Calculated properties

LaBS₃ (No. 33)
functional: HSE06
atomic volume: 21.1 Å^3/atom